Calculated properties

hybrid DFT (HSE06) gives H_i in monoclinic ZrO2 (charge 0, spin 1/2, about C1 symmetry, nucleus: Zr with 7 O at 2.05 to 2.29 Å, 3.32 Å from the atom with the most spin) (remark: hardly checked against measurements for such a metal; this charge is never the stable one; much of the isotropic part may be the PAW potential's error; the isotropic part is numerically unsure by about 3 MHz; the orbital term is left out, and may be large; the isotropic part lacks core polarization) a ⁹¹Zr isotropic hyperfine coupling constant of 9.10 MHz.